formula & symmetry & system & theory & remark & result \\
\hline
SiH$_{2}$Cl$_{2}$* on CsCl-structured RuSi(110), Ru/Si-terminated, precovered with 7.2 Cl nm⁻² & - & 0.97 nm² cell & rev-vdW-DF2 & this method missed its lab check on clean surfaces; the layer rearranges into a higher form than its reference, and a lower one may exist; an adsorbed state may be short-lived; it may split as it lands & change in adsorption energy relative to the clean surface (positive = weaker binding) 1.09 eV \\
monoclinic hafnium oxide & - & Lu$_\text{Hf}$-La$_\text{Hf}$, charge -1, spin 1/2, about C1 symmetry, nucleus: La with 7 O at 2.24 to 2.45 Å, part of the defect, 2.3 Å from the atom with the most spin & HSE06 & this charge is never the stable one & integrated spin magnetization in the atom's Voronoi volume 0.032 electrons; s contribution to the site's PAW-sphere spin magnetisation 0.004 electrons; p contribution to the site's PAW-sphere spin magnetisation 0.020 electrons; d-projected spin magnetization within the atom's PAW sphere 0.006 electrons; f component of the site's PAW-sphere spin magnetisation 0.004 electrons \\
Si$_{0.5}$Ge$_{0.5}$(100) surface with OH bound to the Si atom and H to the Ge atom of each dimer, on alternating sides of the row & - & surface O atom (bonded to Si and Ge; 1.3 Å below the adsorbate-free surface's top heavy atom) beside reacted F2 (split into 2 × F (on Si)), coverage 0.82 per nm² & r2SCAN+rVV10 & one random arrangement of the alloy; other products may be lower & O-Si bond distance 1.60 angstrom; O-Ge bond distance 1.84 angstrom \\
wurtzite aluminum nitride & P6$_{3}$mc & Hf$_\text{Al}$-Ga$_\text{Al}$, charge 0, spin 1/2, about C1 symmetry, nucleus: Hf with 5 N at 2.02 to 2.94 Å, part of the defect and with the most spin & PBEsol on HSE06 geometries & - & integrated spin magnetization in the atom's Voronoi volume 0.263 electrons \\
initially bare cubic TaN(100), after adsorbing 5.2 O per nm² & - & reaction O(g) → O(surface), 0.77 nm² cell & RPBE//r2SCAN+rVV10 & not checked against measurements; a rebuilt layer, which a real surface needn't reach; the starting surface has a lower form & coverage-averaged reaction energy, 0 → this coverage -6.73 eV \\
diamond-cubic germanium & - & C$_\text{Ge}$-Bi$_\text{Ge}$, in its lowest form at each charge & HSE06 & - & formation energy relative to the unstrained crystal at -1.5% hydrostatic volume strain, defect charge 0 -53 meV; formation energy relative to the unstrained crystal at +1.5% hydrostatic volume strain, defect charge 0 49 meV; formation energy relative to the unstrained crystal at -2% biaxial strain in the (001) plane, most stable orientation, defect charge 0 -113 meV; formation energy relative to the unstrained crystal at +2% biaxial strain in the (001) plane, most stable orientation, defect charge 0 66 meV; strain-induced shift in formation energy for the lowest-energy defect orientation, uniaxial stress along [110], -1% strain, q = 0 -61 meV; strain-induced shift in formation energy for the lowest-energy defect orientation, uniaxial stress along [110], +1% strain, q = 0 -19 meV \\
β-Si3N4(0001) with 6.0 F and 6.0 NH per nm² & - & Zr atom (bonded to 4 Cl, and to F of the surface) of intact adsorbed ZrCl4, coverage 0.67 per nm² & r2SCAN ΔSCF on r2SCAN+rVV10 geometries & not checked against measurements; less sure for a transition metal in a compound & Zr 3d5/2 CLS in the initial-state approximation, relative to Zr bonded to 4 Cl in an isolated ZrCl$_{4}$ molecule -0.23 eV \\
MoP & P-6m2 & free-standing 1.13 nm thick (11-20) film, 7 atomic layers, with 5.6 O atoms/nm² adsorbed in an ordered layer on the top face, 300 K, current along [0001] & PBEsol on rescaled r2SCAN geometries & not checked against measurements; functionals differ widely on its moments & ballistic conductance divided by width (G$_{b}$/W) 6.31 G₀/nm; ballistic conductance per unit area 0.435 ×10¹⁵ S/m²; ratio of ballistic conductance per cross-sectional area to that of the bulk 0.573; relative conductivity σ/σ$_{bulk}$ (constant-τ approximation, same τ for both) 0.302 \\
metathesis reaction YCl$_{3}$ + AlH(CH$_{3}$)$_{2}$ → YHCl$_{2}$ + Al(CH$_{3}$)$_{2}$Cl in the gas phase & - & - & CCSD(T)//ωB97X-D3(BJ) & not checked against measurements & enthalpy change of the reaction at 298 K 61.2 kJ/mol \\
elementary step HCOOH* → CHOH* + O* on Ru(0001) precovered with 1.9 cyclopentadienyl groups per nm² & - & 1.59 nm² cell & rev-vdW-DF2 & this method missed its lab check on clean surfaces' barriers & activation energy (E$_{a}$) relative to the adsorbed reactant state 0.69 eV \\
BP:C (F-43m, [C] = 1.3×10²¹ cm⁻³, 3.12% of the B sublattice) & - & periodic array of neutral dopants, at the undoped r2SCAN lattice, no spin-orbit coupling & TASK on r2SCAN geometries & the same calculation in HSE06 missed its lab check; the mass is rough, as the band is strongly mixed & electron optical mass 0.405 m_0; bare plasma energy 2.14 eV \\
rutile germanium dioxide & - & point defect Rh$_\text{Ge}$, charge 0, spin 1/2, about D2h symmetry, nucleus: O with 3 Ge at 1.88 to 1.91 Å, 3.93 Å from the atom with the most spin, mean of 8 alike & DD-PBE0 on HSE06 geometries & - & ¹⁷O Fermi contact term -0.62 MHz; uniaxial hyperfine constant b of the oxygen-17 nucleus (A∥ = a + 2b) -0.58 MHz; ¹⁷O quadrupole coupling constant 7.99 MHz; integrated spin magnetization in the atom's Voronoi volume 0.002 electrons \\